Simulation summary

Formula & Case & Method & Remark & Effective coordination number of oxygen & Average first-shell bond length of O [Å] \\
\hline
antipolar orthorhombic (Pbca) HfO2 with Ba on 6.25% of the cation sites and Mo on 6.25% of the cation sites & stress-free, one quasi-random Hf28Ba2Mo2O64 cell & r2SCAN+rVV10 & - & 3.2 & 2.118 \\
antipolar orthorhombic (Pbca) Hf0.75Zr0.25O2 with Ba on 3.12% of the cation sites and compensating vacancies on 1.56% of the O sites & stress-free, one quasi-random Hf23Zr8BaO63 cell & r2SCAN+rVV10 & - & 3.3 & 2.133 \\
P21/c Hf$_{0.25}$Zr$_{0.75}$O$_2$ with 12.5% of the cations replaced by Al, charge-balanced by O vacancies at 3.12% site concentration & no applied stress, one SQS realization with cell contents Zr$_{21}$Hf$_7$Al$_4$O$_{62}$ & r2SCAN+rVV10 & - & 3.3 & 2.094 \\
Li-Y codoped zincblende ZnO with 8.33% and 8.33% of the cations replaced, respectively & no applied stress, one SQS realization with cell contents Zn$_{40}$Li$_4$Y$_4$O$_{48}$ & r2SCAN+rVV10 & - & 3.9 & 1.981 \\
polar orthorhombic Hf$_{0.5}$Zr$_{0.5}$O$_2$ (space group 29) with cation-site Ba at 3.12% and compensating O vacancies on 1.56% of the O sublattice & polar-phase (001) in-plane lattice, ε$_∥$ = -3%, this phase in its lowest-energy epitaxial orientation, single quasirandom Zr$_{16}$Hf$_{15}$BaO$_{63}$ supercell & r2SCAN+rVV10 & - & 3.3 & 2.128 \\
Na-B codoped zincblende ZnO with 16.7% and 16.7% of the cations replaced, respectively & no applied stress, one SQS realization with cell contents Zn$_{32}$Na$_8$B$_8$O$_{48}$ & r2SCAN+rVV10 & - & 2.4 & 1.695 \\
antipolar orthorhombic (Pbca) HfO2 with La on 9.38% of the cation sites and V on 9.38% of the cation sites & stress-free, one quasi-random Hf26La3V3O64 cell & r2SCAN+rVV10 & - & 3.1 & 2.097 \\
tetragonal polymorph of ZrO$_2$ (P42/nmc) with 6.25% of its cation sites taken by Ge and 6.25% by Sn & no applied stress, one SQS realization with cell contents Zr$_{28}$Ge$_2$Sn$_2$O$_{64}$ & r2SCAN+rVV10 & - & 3.0 & 2.099 \\
monoclinic (P21/c) HfO2 with Mg on 3.12% of the cation sites and W on 3.12% of the cation sites & stress-free, one quasi-random Hf30MgWO64 cell & r2SCAN+rVV10 & - & 3.4 & 2.117 \\
tetragonal polymorph of ZrO$_2$ (P42/nmc) with 6.25% of its cation sites taken by Mg and 12.5% by Ta & no applied stress, one SQS realization with cell contents Zr$_{26}$Ta$_4$Mg$_2$O$_{64}$ & r2SCAN+rVV10 & - & 3.2 & 2.120 \\
Sc/P co-doped orthorhombic Pbcn HfO$_2$ with 9.38% Sc and 9.38% P on the cation sites & no applied stress, one SQS realization with cell contents Hf$_{26}$Sc$_3$P$_3$O$_{64}$ & r2SCAN+rVV10 & - & 2.6 & 1.998 \\
antipolar orthorhombic (Pbca) ZrO2 with Mg on 6.25% of the cation sites and Nb on 12.5% of the cation sites & stress-free, one quasi-random Zr26Nb4Mg2O64 cell & r2SCAN+rVV10 & - & 3.4 & 2.127 \\
Si/Ti co-substituted HfO$_2$ (monoclinic, P21/c) with cation fractions of 6.25% and 6.25%, respectively & no applied stress, one SQS realization with cell contents Hf$_{28}$Si$_2$Ti$_2$O$_{64}$ & r2SCAN+rVV10 & a more distorted form of the stress-free monoclinic phase is lower & 3.1 & 2.067 \\
polar orthorhombic (Pca21) HfO2 with Y on 6.25% of the cation sites and W on 3.12% of the cation sites & stress-free, one quasi-random Hf29Y2WO64 cell & r2SCAN+rVV10 & - & 3.3 & 2.126 \\